3C-SiC (F-43m), Co on Si's site, charge +1, no free-carrier scattering | PBEsol (partly with r2SCAN force constants) + T-matrix and Boltzmann transport (remark: the same calculation in r2SCAN missed its lab check on dopants that give free carriers; the defect's scattering is probably a little low; may not be converged in the phonon mesh; from a small supercell, whose images affect the defect strongly) | defect concentration for a 10% reduction in lattice thermal conductivity at 300 K: 6e+18 per cm³ | defect concentration for a 50% reduction in lattice thermal conductivity at 300 K: 1.1e+20 per cm³